- Fe₆SiGe₂ in P6̄2m: hybrid DFT (HSE06) (remark: doubtful) heat of formation 0.0 eV atom⁻¹
- Pd₅RuGeSi₂ in Amm2: DFT (r2SCAN) heat of formation -0.5 eV atom⁻¹
- Al₂Co₃B₂ in Cmmm: OFR2 (remark: doubtful: it includes the strain energy of another functional's geometry) heat of formation -0.4 eV atom⁻¹
- PbBeSb₂ in I4̄2d: DFT (PBEsol) heat of formation 0.2 eV atom⁻¹
- Pt₂NbCd in P4/mmm: DFT (r2SCAN) heat of formation -0.6 eV atom⁻¹
- LaSc3N4 in P-43m: PET-MAD-S 1.6+D3(BJ) (machine-learned potential) heat of formation -1.7 eV atom⁻¹
- SnHfMg₄O₈ in F4̄3m: BLYP heat of formation -2.8 eV atom⁻¹
- W2IrRu in P4/mmm: hybrid DFT (HSE06) (remark: doubtful: it includes the strain energy of another functional's geometry) heat of formation -0.1 eV atom⁻¹